DFT results

1. orthorhombic Sc<sub>4</sub>AsSe<sub>3</sub> [Cmmm, orthorhombic]: DFT-r2SCAN shear modulus G 50.6 GPa, Young's modulus (Y) 127 GPa, ν 0.25, density 4.98 g/cm^3, bulk modulus 86.3 GPa, Ranganathan–Ostoja-Starzewski anisotropy index 0.94
2. tetragonal Ti<sub>3</sub>Pt<sub>2</sub>Ga [P4/mmm, tetragonal]: DFT-r2SCAN Ti 3d electron count per atom (filled states) 2.9, titanium 3d band centre (filled states only, Fermi level at zero) -2.05 eV, Pt 5d electron count per atom (filled states) 8.9, platinum 5d band centre (filled states only, Fermi level at zero) -4.20 eV, Ga 4s electron count per atom (filled states) 1.1, gallium 4s band centre (filled states only, Fermi level at zero) -7.00 eV
3. tetragonal La<sub>2</sub>Au<sub>4</sub>GaSn<sub>3</sub> [P-4m2, tetragonal]: DFT-r2SCAN mean atoms-in-molecules (AIM) charge on La 1.61 e, mean atoms-in-molecules (AIM) charge on Au -1.09 e, mean atoms-in-molecules (AIM) charge on Ga 0.28 e, mean atoms-in-molecules (AIM) charge on Sn 0.29 e
4. rhombohedral ordered Hf<sub>0.25</sub>Zr<sub>0.75</sub>Nb<sub>2</sub> [R3m, rhombohedral]: DFT-r2SCAN ρ × λ (worst axis) 9.70 ×10⁻¹⁶ Ω m², degree of transport spin polarisation 0.0 %
5. MoNiP [P-62m]: DFT-r2SCAN real part of the dielectric constant at a wavelength of 633 nm 7.4, imaginary part of the relative permittivity at 633 nm 20
6. CaBi4O9 [P2/c]: DFT-r2SCAN effective hole mass parallel to b 1.8 m0, effective mass of holes at 5° to the a-axis 2.4 m0, hole mass 5° off the ab-plane normal 6.9 m0
7. orthorhombic AgInHfS<sub>4</sub> [Imma, orthorhombic]: DFT-r2SCAN bulk modulus 73.3 GPa
8. orthorhombic Ca<sub>3</sub>AgO<sub>4</sub> [Cmmm, orthorhombic]: DFT-r2SCAN m*<sub>h</sub>,a 1.6 m0, hole effective mass along the c axis 2.7 m0, effective hole mass parallel to b 35 m0
9. tetragonal ZrSnO<sub>4</sub> [I-4m2, tetragonal]: DFT-r2SCAN zirconium electric field gradient (V<sub>zz</sub>) 1.57 ×10²¹ V/m², electric field gradient asymmetry η at the zirconium nucleus 0.00, magnitude of C<sub>Q</sub>(Zr) 6.69 MHz, highest zero-field quadrupole resonance frequency of the Zr nuclei 2.01 MHz, tin electric field gradient (V<sub>zz</sub>) 3.67 ×10²¹ V/m², electric field gradient asymmetry η at the tin nucleus 0.00
10. tetragonal Zr<sub>2</sub>TiAg [P4/mmm, tetragonal]: DFT-r2SCAN real part of the dielectric constant at a wavelength of 633 nm -14, imaginary part of the relative permittivity at 633 nm 28
11. hexagonal Y<sub>10</sub>Sb<sub>3</sub>Te<sub>3</sub> [P-62m, hexagonal]: r2SCAN+rVV10 formation enthalpy -1.13 eV atom⁻¹
12. tetragonal LaYScZn [P4mm, tetragonal]: DFT-r2SCAN La 5d contribution to N(E<sub>F</sub>) in states per eV per La atom 0.75, La 4f contribution to N(E<sub>F</sub>) in states per eV per La atom 0.096, Y 4d contribution to N(E<sub>F</sub>) in states per eV per Y atom 0.64, Sc 3d contribution to N(E<sub>F</sub>) in states per eV per Sc atom 0.71, Zn 3d contribution to N(E<sub>F</sub>) in states per eV per Zn atom 0.009
13. monoclinic BaSiSe<sub>3</sub> [C2/m, monoclinic]: r2SCAN+rVV10 electron effective mass along [010] 0.68 m0, electron effective mass along the a axis 0.84 m0, electron effective mass perpendicular to the ab plane 1.4 m0
14. monoclinic RbTlSiTe<sub>2</sub>S [C2/m, monoclinic]: r2SCAN+rVV10 shifted to the HSE06 gap refractive index at 589 nm for light polarized along b 2.77, refractive index n for 589 nm light polarised at 22° to the c axis 2.81, refractive index n at 15° from [100] (λ = 589 nm) 2.90
15. cubic Ba<sub>2</sub>PdNbO<sub>6</sub> [Fm-3m, cubic]: DFT-r2SCAN CIELAB lightness L* 46, a* -5, CIE b* -4, C* (CIELAB color) 7
16. C20H14N2O2 [P21/c]: r2SCAN+rVV10 hull distance 203 meV per atom, cohesive energy (E<sub>coh</sub>) 5.40 eV atom⁻¹, density 1.44 g/cm^3